hydroxyl-terminated β-Ga2O3(010), 5.8 terminal OH and 5.8 bridging OH per nm², reaction OH* + H2O2 → OOH* + H2O (surface group's replacement), periodic surface cell, 1.37 nm² by transition-state theory on ωB97M-V//r²SCAN+rVV10 (remark: not checked against measurements; the products lie above the transition state) -> log₁₀ of the rate of crossing the barrier from the gas, per free site, in s⁻¹, at p = 1 Torr and T = 400 °C 4.5, log10(k/s⁻¹) from the adsorbed state at 100 °C 7.0, log10(k/s⁻¹) from the adsorbed state at 200 °C 8.1, log10(k/s⁻¹) from the adsorbed state at 300 °C 8.9, log10(k/s⁻¹) from the adsorbed state at 400 °C 9.4
β-Si3N4(0001) with 6.0 F and 6.0 NH per nm², etch step (*N)SiF3 + CH3F(g) → *N(CH3) + SiF4(g) (CH3F breaking the last Si-N back bond; once the site has reacted with 2 HF), 1.50 nm² cell by transition-state theory on rev-vdW-DF2//r²SCAN+rVV10 (remark: r2SCAN+rVV10 missed its lab check on barriers) -> base-10 logarithm of the reaction rate in s⁻¹ per unoccupied site, starting from the gaseous reactant at 1 Torr and 25 °C -42.3, base-10 logarithm of the reaction rate in s⁻¹ per unoccupied site, starting from the gaseous reactant at 1 Torr and 250 °C -23.6, base-10 logarithm of the reaction rate in s⁻¹ per unoccupied site, starting from the gaseous reactant at 1 Torr and 600 °C -13.4, log10(k/s⁻¹) for barrier crossing from the adsorbed state at 25 °C -37.9, log10(k/s⁻¹) for barrier crossing from the adsorbed state at 250 °C -16.9, log10(k/s⁻¹) for barrier crossing from the adsorbed state at 600 °C -5.7
hydroxylated rutile SnO2 (110) surface with terminal and bridging OH densities of 4.7 and 4.7 nm⁻² respectively, reaction O-InEt2* + H2O → O-InEt(OH)* + C2H6 (co-reactant's ligand exchange; following O-H* + InEt3 → O-InEt2* + C2H6; the grafted In is bonded to one O and one OH of the surface), periodic surface cell, 1.29 nm² by transition-state theory on RPBE//r²SCAN+rVV10 (remark: r2SCAN+rVV10 missed its lab check on barriers; a higher saddle may lie on the way; sensitive to the slab's thickness) -> log₁₀ of the rate of crossing the barrier from the gas, per free site, in s⁻¹, at p = 1 Torr and T = 100 °C -7.2, log₁₀ of the rate of crossing the barrier from the gas, per free site, in s⁻¹, at p = 1 Torr and T = 200 °C -5.3, log₁₀ of the rate of crossing the barrier from the gas, per free site, in s⁻¹, at p = 1 Torr and T = 300 °C -4.0, log₁₀ of the rate of crossing the barrier from the gas, per free site, in s⁻¹, at p = 1 Torr and T = 400 °C -3.1, log10(k/s⁻¹) from the adsorbed state at 100 °C -0.4, log10(k/s⁻¹) from the adsorbed state at 200 °C 2.4
otherwise hydrogen-terminated diamond(111), reaction H(g) + F* → HF(g) (abstraction by a radical) at a surface C atom, C-H at a neighbouring site, 0.88 nm² periodic surface cell by transition-state theory on ωB97M-V//r²SCAN+rVV10 with a CCSD(T) cluster correction (remark: r2SCAN+rVV10 missed its lab check on barriers) -> log₁₀ of the rate of crossing the barrier from the gas, per free site, in s⁻¹, at p = 1 Torr and T = 700 °C 0.1, log₁₀ of the rate of crossing the barrier from the gas, per free site, in s⁻¹, at p = 1 Torr and T = 900 °C 1.1, log₁₀ of the rate of crossing the barrier from the gas, per free site, in s⁻¹, at p = 1 Torr and T = 1100 °C 1.8
F-terminated Si(110) (one F per surface Si atom), etch step (*Si)(*SiF)2SiF + HCl(g) → (*Si)(*SiF)SiClF + *SiHF (HCl breaking the Si-Si chain bond), supercell cross-section 1.25 nm² by transition-state theory on r²SCAN+rVV10 (remark: this method missed its lab check on barriers) -> base-10 logarithm of the reaction rate in s⁻¹ per unoccupied site, starting from the gaseous reactant at 1 Torr and 25 °C -23.9, base-10 logarithm of the reaction rate in s⁻¹ per unoccupied site, starting from the gaseous reactant at 1 Torr and 250 °C -12.4, base-10 logarithm of the reaction rate in s⁻¹ per unoccupied site, starting from the gaseous reactant at 1 Torr and 600 °C -6.2, log10(k/s⁻¹) for barrier crossing from the adsorbed state at 25 °C -18.1, log10(k/s⁻¹) for barrier crossing from the adsorbed state at 250 °C -5.3
α-cristobalite SiO2(101) with 4.9 single silanols per nm², reaction O-Zr(NMe2)3* + H2S → O-Zr(NMe2)2(SH)* + HNMe2 (co-reactant's ligand exchange; following O-H* + Zr(NMe2)4 → O-Zr(NMe2)3* + HNMe2; the grafted Zr is bonded to one O and one OH of the surface), 1.63 nm² cell by transition-state theory on rev-vdW-DF2//r²SCAN+rVV10 (remark: r2SCAN+rVV10 missed its lab check on barriers; the products lie above the transition state; the starting surface has a lower form) -> base-10 logarithm of the forward reaction rate (s⁻¹ per vacant site) for the gaseous reactant at 1 Torr and 100 °C 4.6, base-10 logarithm of the forward reaction rate (s⁻¹ per vacant site) for the gaseous reactant at 1 Torr and 200 °C 4.0, base-10 logarithm of the forward reaction rate (s⁻¹ per vacant site) for the gaseous reactant at 1 Torr and 300 °C 3.6, base-10 logarithm of the forward reaction rate (s⁻¹ per vacant site) for the gaseous reactant at 1 Torr and 400 °C 3.4, log10(k/s⁻¹) from the adsorbed state at 100 °C 8.9, log10(k/s⁻¹) from the adsorbed state at 200 °C 9.6
H-terminated Ge(111) (one H per surface Ge atom), etch step (*Ge)SiI3 + H2O(g) → *GeH + SiI3(OH)(g) (H2O breaking the last Si-Ge back bond), supercell cross-section 1.25 nm² by transition-state theory on HSE06-D3(BJ)//r²SCAN+rVV10 (remark: r2SCAN+rVV10 missed its lab check on barriers) -> base-10 logarithm of the reaction rate in s⁻¹ per unoccupied site, starting from the gaseous reactant at 1 Torr and 25 °C -25.7, base-10 logarithm of the reaction rate in s⁻¹ per unoccupied site, starting from the gaseous reactant at 1 Torr and 250 °C -13.7, base-10 logarithm of the reaction rate in s⁻¹ per unoccupied site, starting from the gaseous reactant at 1 Torr and 600 °C -7.2, log10(k/s⁻¹) for barrier crossing from the adsorbed state at 25 °C -20.4, log10(k/s⁻¹) for barrier crossing from the adsorbed state at 250 °C -7.3
hydrogen-terminated 4H-SiC(0001) with one Si-H bond per top-layer Si atom, etch step (*C)3Si• + HF(g) → (*C)3SiF + H(g) (the dangling bond taking F from HF), supercell cross-section 0.98 nm² by transition-state theory on HSE06-D3(BJ)//r²SCAN+rVV10 with a CCSD(T) cluster correction (remark: this method missed its lab check on barriers; a lower path may exist; on the hexagonally stacked one of this polytype's two terraces; semilocal DFT tends to lower or remove radicals' barriers) -> base-10 logarithm of the reaction rate in s⁻¹ per unoccupied site, starting from the gaseous reactant at 1 Torr and 25 °C -12.0, base-10 logarithm of the reaction rate in s⁻¹ per unoccupied site, starting from the gaseous reactant at 1 Torr and 250 °C -5.4, base-10 logarithm of the reaction rate in s⁻¹ per unoccupied site, starting from the gaseous reactant at 1 Torr and 600 °C -1.7
unpassivated clean GaSb(110) surface, reaction NH2N(CH3)2(g) → NH2* + N(CH3)2* (dissociative adsorption; NH2 goes to the Sb atom and N(CH3)2 to the Ga atom) at two bonded surface atoms (bare Ga and bare Sb), periodic surface cell, 1.58 nm² by transition-state theory on HSE06-D3(BJ)//r²SCAN+rVV10 (remark: r2SCAN+rVV10 missed its lab check on barriers; its electronic state is in doubt) -> log₁₀ of the rate of crossing the barrier from the gas, per free site, in s⁻¹, at p = 1 Torr and T = 400 °C -2.7, log₁₀ of the rate of crossing the barrier from the gas, per free site, in s⁻¹, at p = 1 Torr and T = 550 °C -2.0, log₁₀ of the rate of crossing the barrier from the gas, per free site, in s⁻¹, at p = 1 Torr and T = 700 °C -1.4, log10(k/s⁻¹) from the adsorbed state at 400 °C -0.1, log10(k/s⁻¹) from the adsorbed state at 550 °C 2.4, log10(k/s⁻¹) from the adsorbed state at 700 °C 4.1
anatase TiO2(101) fluorinated to 5.2 terminal plus 5.2 bridging F per nm², etch step *TiF2 + HF(g) → *TiF2-F + H (on 1 O) (HF splitting its H-F bond), supercell cross-section 1.16 nm² by transition-state theory on rev-vdW-DF2//r²SCAN+rVV10 (remark: not checked against measurements) -> base-10 logarithm of the reaction rate in s⁻¹ per unoccupied site, starting from the gaseous reactant at 1 Torr and 25 °C -12.8, base-10 logarithm of the reaction rate in s⁻¹ per unoccupied site, starting from the gaseous reactant at 1 Torr and 250 °C -6.4, base-10 logarithm of the reaction rate in s⁻¹ per unoccupied site, starting from the gaseous reactant at 1 Torr and 600 °C -3.0, log10(k/s⁻¹) for barrier crossing from the adsorbed state at 25 °C -6.0
tetragonal SrTiO3(001) (clean, SrO-terminated), etch step CH3F(g) → CH3 (on 1 O) + F (on 2 Sr), with the surface's Ti-O parted (CH3F breaking its C-F bond), 1.21 nm^2 surface supercell by transition-state theory on rev-vdW-DF2//r²SCAN+rVV10 (remark: not checked against measurements) -> log10 of the rate per vacant site in s⁻¹ for barrier crossing from the gas phase, 1 Torr and 25 °C -20.5, log10 of the rate per vacant site in s⁻¹ for barrier crossing from the gas phase, 1 Torr and 250 °C -10.7, log10 of the rate per vacant site in s⁻¹ for barrier crossing from the gas phase, 1 Torr and 600 °C -5.3, log10(k/s⁻¹) from the adsorbed state at 25 °C -15.9, log10(k/s⁻¹) from the adsorbed state at 250 °C -3.9, log10(k/s⁻¹) from the adsorbed state at 600 °C 2.6
(0001) surface of LaF3, ligand transfer F* + SiI4 → I* + SiFI3, which hands I to a top La atom (originally bonded to 9 F), 1.33 nm^2 surface supercell by transition-state theory on HSE06-D3(BJ)//r²SCAN+rVV10 (remark: r2SCAN+rVV10 missed its lab check on barriers; other bonds change too) -> log10 of the rate per vacant site in s⁻¹ for barrier crossing from the gas phase, 1 Torr and 350 °C 4.1, log10(k/s⁻¹) from the adsorbed state at 150 °C 6.5, log10(k/s⁻¹) from the adsorbed state at 250 °C 7.6, log10(k/s⁻¹) from the adsorbed state at 350 °C 8.4
clean (111) surface of Al, reaction B2H6 → H* + B2H5* (dissociative adsorption), periodic surface cell, 1.10 nm² by transition-state theory on rev-vdW-DF2//r²SCAN+rVV10 (remark: r2SCAN+rVV10 missed its lab check on barriers) -> log₁₀ of the rate of crossing the barrier from the gas, per free site, in s⁻¹, at p = 1 Torr and T = 100 °C -7.1, log₁₀ of the rate of crossing the barrier from the gas, per free site, in s⁻¹, at p = 1 Torr and T = 200 °C -5.0, log₁₀ of the rate of crossing the barrier from the gas, per free site, in s⁻¹, at p = 1 Torr and T = 300 °C -3.6, log₁₀ of the rate of crossing the barrier from the gas, per free site, in s⁻¹, at p = 1 Torr and T = 400 °C -2.6, log10(k/s⁻¹) from the adsorbed state at 100 °C -0.3, log10(k/s⁻¹) from the adsorbed state at 200 °C 2.3
otherwise H-covered Ge(001)-2×1, reaction SiHCl3(g) → SiCl3* + H* (dissociative adsorption; SiCl3 goes to the Sn atom and H to the Ge atom) at the two atoms of one dimer (bare Ge and bare Sn), 2.56 nm² cell by transition-state theory on HSE06-D3(BJ)//r²SCAN+rVV10 with a ωB97M-V cluster correction (remark: r2SCAN+rVV10 missed its lab check on barriers) -> log₁₀ of the rate of crossing the barrier from the gas, per free site, in s⁻¹, at p = 1 Torr and T = 300 °C -3.6, log₁₀ of the rate of crossing the barrier from the gas, per free site, in s⁻¹, at p = 1 Torr and T = 400 °C -2.9, log₁₀ of the rate of crossing the barrier from the gas, per free site, in s⁻¹, at p = 1 Torr and T = 500 °C -2.3, log10(k/s⁻¹) from the adsorbed state at 300 °C 2.6, log10(k/s⁻¹) from the adsorbed state at 400 °C 4.0, log10(k/s⁻¹) from the adsorbed state at 500 °C 5.0
clean Ge(001)-2×1, reaction SiH4(g) → SiH3* + H* (dissociative adsorption; SiH3 goes to the Ge atom and H to the B atom) at the two atoms of one dimer (bare Ge and bare B), 2.56 nm² cell by transition-state theory on RPBE//r²SCAN+rVV10 (remark: r2SCAN+rVV10 missed its lab check on barriers; a higher saddle may lie on the way; the saddle covers only a later part of the step) -> log₁₀ of the rate of crossing the barrier from the gas, per free site, in s⁻¹, at p = 1 Torr and T = 400 °C 1.8, log₁₀ of the rate of crossing the barrier from the gas, per free site, in s⁻¹, at p = 1 Torr and T = 500 °C 1.9
pristine GaAs(110), etch step CH2F2(g) → CH2F (on 1 As) + F (on 1 Ga) (CH2F2 breaking its C-F bond), supercell cross-section 1.35 nm² by transition-state theory on r²SCAN+rVV10 (remark: not checked against measurements) -> base-10 logarithm of the reaction rate in s⁻¹ per unoccupied site, starting from the gaseous reactant at 1 Torr and 25 °C -6.4, base-10 logarithm of the reaction rate in s⁻¹ per unoccupied site, starting from the gaseous reactant at 1 Torr and 250 °C -2.9, base-10 logarithm of the reaction rate in s⁻¹ per unoccupied site, starting from the gaseous reactant at 1 Torr and 600 °C -0.8, log10(k/s⁻¹) for barrier crossing from the adsorbed state at 25 °C -1.7, log10(k/s⁻¹) for barrier crossing from the adsorbed state at 250 °C 4.1, log10(k/s⁻¹) for barrier crossing from the adsorbed state at 600 °C 7.2
otherwise H-saturated Si(110), reaction C2H2(g) → C2H2* (addition to dangling bonds; one C atom bonds to each site) at two top atoms that face each other across a trough (bare Ge and bare Ge), periodic surface cell, 1.25 nm² by transition-state theory on r²SCAN+rVV10 (remark: this method missed its lab check on barriers; a lower path may exist) -> log₁₀ of the rate of crossing the barrier from the gas, per free site, in s⁻¹, at p = 1 Torr and T = 400 °C 4.4, log₁₀ of the rate of crossing the barrier from the gas, per free site, in s⁻¹, at p = 1 Torr and T = 600 °C 4.4, log₁₀ of the rate of crossing the barrier from the gas, per free site, in s⁻¹, at p = 1 Torr and T = 800 °C 4.4, log₁₀ of the rate of crossing the barrier from the gas, per free site, in s⁻¹, at p = 1 Torr and T = 1000 °C 4.5
amorphous HfF4, ligand transfer F* + AlH(CH3)2 → H* + AlF(CH3)2, which hands H to a top Hf atom (originally bonded to 6 F), 1.39 nm^2 surface supercell by transition-state theory on rev-vdW-DF2//r²SCAN+rVV10 (remark: r2SCAN+rVV10 missed its lab check on barriers; a lower path may exist; one site of one small amorphous model; the barrier may be largely the molecule's release from another site; the products lie above the transition state) -> log10 of the rate per vacant site in s⁻¹ for barrier crossing from the gas phase, 1 Torr and 350 °C 2.9, log10(k/s⁻¹) from the adsorbed state at 150 °C -1.1, log10(k/s⁻¹) from the adsorbed state at 250 °C 1.4, log10(k/s⁻¹) from the adsorbed state at 350 °C 3.1
fluorinated monoclinic ZrO2(-111), with 18.0 F per nm², ligand transfer F* + BBr3 → Br* + BFBr2, which hands Br to a top Zr atom (originally bonded to 5 F and 3 O), 1.33 nm² cell by transition-state theory on r²SCAN+rVV10 (remark: this method missed its lab check on barriers; a higher saddle may lie on the way; the starting site has a lower form; the surface is metastable, as it has a lower form) -> log10 of the rate per vacant site in s⁻¹ for barrier crossing from the gas phase, 1 Torr and 150 °C 0.8, log10 of the rate per vacant site in s⁻¹ for barrier crossing from the gas phase, 1 Torr and 250 °C 0.8, log10 of the rate per vacant site in s⁻¹ for barrier crossing from the gas phase, 1 Torr and 350 °C 0.8, log10(k/s⁻¹) from the adsorbed state at 150 °C 7.3, log10(k/s⁻¹) from the adsorbed state at 250 °C 8.2, log10(k/s⁻¹) from the adsorbed state at 350 °C 8.8
amorphous Si2N2O with 1.7 NH2, 3.4 OH and 3.4 NH per nm², etch step (*N)(*O)2Si(NH2) + H2O(g) → (*N)(*O)Si(NH2)(OH) + *OH (H2O breaking the Si-O back bond), at the Si that starts bonded to O at 1.63, O at 1.64, N at 1.71 and N at 1.72 Å, whose 1.63 Å bond breaks, 1.18 nm² cell by transition-state theory on RPBE//r²SCAN+rVV10 (remark: r2SCAN+rVV10 missed its lab check on barriers; a higher saddle may lie on the way; its edge-sharing tetrahedra may be unusually reactive; one patch of a glass that a learned potential made; one site of one small amorphous model; the surface is metastable, as it has a lower form) -> base-10 logarithm of the reaction rate in s⁻¹ per unoccupied site, starting from the gaseous reactant at 1 Torr and 250 °C -11.4, base-10 logarithm of the reaction rate in s⁻¹ per unoccupied site, starting from the gaseous reactant at 1 Torr and 600 °C -6.0, log10(k/s⁻¹) for barrier crossing from the adsorbed state at 25 °C -14.0, log10(k/s⁻¹) for barrier crossing from the adsorbed state at 250 °C -2.7
fluorine-terminated m-HfO2(-111) with a F surface density of 18.3 nm⁻², ligand transfer F* + SiFCl3 → Cl* + SiF2Cl2, which hands Cl to a top Hf atom (originally bonded to 5 F and 3 O), 1.31 nm^2 surface supercell by transition-state theory on ωB97M-V//r²SCAN+rVV10 (remark: r2SCAN+rVV10 missed its lab check on barriers; the barrier may be largely the molecule's release from another site; the products lie above the transition state; the starting site has a lower form; the surface is metastable, as it has a lower form) -> log10 of the rate per vacant site in s⁻¹ for barrier crossing from the gas phase, 1 Torr and 150 °C -6.9, log10 of the rate per vacant site in s⁻¹ for barrier crossing from the gas phase, 1 Torr and 250 °C -5.6, log10 of the rate per vacant site in s⁻¹ for barrier crossing from the gas phase, 1 Torr and 350 °C -4.7, log10(k/s⁻¹) from the adsorbed state at 150 °C -1.9, log10(k/s⁻¹) from the adsorbed state at 250 °C 0.7, log10(k/s⁻¹) from the adsorbed state at 350 °C 2.4
β-ZrF4 (-111) facet, ligand transfer F* + SnCl4 → Cl* + SnFCl3, which hands Cl to a top Zr atom (originally bonded to 6 F), 1.80 nm^2 surface supercell by transition-state theory on rev-vdW-DF2//r²SCAN+rVV10 (remark: r2SCAN+rVV10 missed its lab check on barriers; a lower path may exist; the products lie above the transition state; the saddle may be that of another motion) -> log10 of the rate per vacant site in s⁻¹ for barrier crossing from the gas phase, 1 Torr and 150 °C -4.5, log10 of the rate per vacant site in s⁻¹ for barrier crossing from the gas phase, 1 Torr and 250 °C -3.6, log10 of the rate per vacant site in s⁻¹ for barrier crossing from the gas phase, 1 Torr and 350 °C -2.9, log10(k/s⁻¹) from the adsorbed state at 150 °C 2.7, log10(k/s⁻¹) from the adsorbed state at 250 °C 4.4, log10(k/s⁻¹) from the adsorbed state at 350 °C 5.5
bare Re(0001), etch step CHF3(g) → CHF2 (on 3 Re) + F (on 1 Re) (CHF3 breaking its C-F bond), 1.05 nm² cell by transition-state theory on rev-vdW-DF2//r²SCAN+rVV10 (remark: not checked against measurements; a lower path may exist) -> log10 of the rate per vacant site in s⁻¹ for barrier crossing from the gas phase, 1 Torr and 25 °C -16.5, log10 of the rate per vacant site in s⁻¹ for barrier crossing from the gas phase, 1 Torr and 250 °C -7.6, log10 of the rate per vacant site in s⁻¹ for barrier crossing from the gas phase, 1 Torr and 600 °C -2.6, log10(k/s⁻¹) from the adsorbed state at 25 °C -8.3, log10(k/s⁻¹) from the adsorbed state at 250 °C 1.3
H-terminated InN(0001), reaction AlCl3(g) + H* → AlCl2* + HCl(g) (exchange with a surface group; the molecule's Cl atom bonds to the surface group's H atom, and the rest of the molecule stays on the surface) at a surface In atom, H coverage of 3/4 monolayer, surface supercell of 1.30 nm² by transition-state theory on r²SCAN+rVV10 (remark: not checked against measurements) -> log₁₀ of the rate of crossing the barrier from the gas, per free site, in s⁻¹, at p = 1 Torr and T = 550 °C 0.9, log₁₀ of the rate of crossing the barrier from the gas, per free site, in s⁻¹, at p = 1 Torr and T = 700 °C 1.0, log10(k/s⁻¹) from the adsorbed state at 400 °C 0.3, log10(k/s⁻¹) from the adsorbed state at 550 °C 2.6, log10(k/s⁻¹) from the adsorbed state at 700 °C 4.2